{"compound": "L12 Pt₃In", "method": "rSCAN", "density of states within about 0.2 eV of the Fermi energy [states/eV per atom]": 0.715, "⟨v_F⟩ [10⁵ m/s]": 4.180}